Calculated properties

cubic CoGaSn [F-43m] | DFT (r2SCAN) | avg. Bader charge (Co) -0.59 e | avg. Bader charge (Ga) 0.24 e | avg. Bader charge (Sn) 0.35 e
orthorhombic FeRh<sub>5</sub>Ir<sub>6</sub> [Immm] | DFT (r2SCAN) | avg. Bader charge (Fe) 0.85 e | avg. Bader charge (Rh) 0.08 e | avg. Bader charge (Ir) -0.21 e
La3AmZr4O14 [R-3m] | DFT (r2SCAN) | avg. Bader charge (La) 2.17 e | avg. Bader charge (Am) 2.11 e | avg. Bader charge (Zr) 2.68 e | avg. Bader charge (O) -1.38 e
cubic TbAs (terbium arsenide) [Fm-3m] | DFT (r2SCAN) | avg. Bader charge (Tb) 1.72 e | avg. Bader charge (As) -1.72 e
SmNi2Sb2 [P4/nmm, no. 129] | DFT (r2SCAN) | avg. Bader charge (Sm) 1.59 e | avg. Bader charge (Ni) -0.45 e | avg. Bader charge (Sb) -0.35 e
tetragonal Rh<sub>3</sub>Ga<sub>2</sub>Al [P4/mmm] | DFT (r2SCAN) | avg. Bader charge (Rh) -1.14 e | avg. Bader charge (Ga) 0.66 e | avg. Bader charge (Al) 2.09 e
Y4PtAl [F-43m] | DFT (r2SCAN) | avg. Bader charge (Y) 1.19 e | avg. Bader charge (Pt) -2.87 e | avg. Bader charge (Al) -1.68 e
CaAg4Ga2 [R-3m] | DFT (r2SCAN) | avg. Bader charge (Ca) 1.41 e | avg. Bader charge (Ag) -0.29 e | avg. Bader charge (Ga) -0.12 e
triclinic Ba<sub>2</sub>B<sub>10</sub>O<sub>17</sub> [P-1] | DFT (r2SCAN) | avg. Bader charge (Ba) 1.71 e | avg. Bader charge (B) 2.44 e | avg. Bader charge (O) -1.64 e
tetragonal IrPdZnAl [P4mm] | DFT (r2SCAN) | avg. Bader charge (Ir) -1.69 e | avg. Bader charge (Pd) -0.99 e | avg. Bader charge (Zn) 0.53 e | avg. Bader charge (Al) 2.15 e
tetragonal In<sub>4</sub>Sn<sub>4</sub>Bi [I4/mmm] | DFT (r2SCAN) | avg. Bader charge (In) 0.10 e | avg. Bader charge (Sn) -0.07 e | avg. Bader charge (Bi) -0.15 e
monoclinic barium bismuthate [C2/m] | DFT (r2SCAN) | avg. Bader charge (Ba) 1.60 e | avg. Bader charge (Bi) 2.25 e | avg. Bader charge (O) -1.28 e
YSc2Ni4Ge4 [Immm] | DFT (r2SCAN) | avg. Bader charge (Y) 1.68 e | avg. Bader charge (Sc) 1.58 e | avg. Bader charge (Ni) -0.40 e | avg. Bader charge (Ge) -0.80 e
tetragonal Mn<sub>3</sub>Ir [P4/mmm] | DFT (r2SCAN) | avg. Bader charge (Mn) 0.52 e | avg. Bader charge (Ir) -1.55 e
trigonal BaMgAg<sub>2</sub>Zn<sub>2</sub> [P-3m1] | DFT (r2SCAN) | avg. Bader charge (Ba) 1.25 e | avg. Bader charge (Mg) 1.53 e | avg. Bader charge (Ag) -1.02 e | avg. Bader charge (Zn) -0.37 e
rhombohedral Sr<sub>2</sub>CaPd<sub>2</sub>Pt<sub>7</sub> [R-3m] | DFT (r2SCAN) | avg. Bader charge (Sr) 1.38 e | avg. Bader charge (Ca) 1.50 e | avg. Bader charge (Pd) -0.19 e | avg. Bader charge (Pt) -0.55 e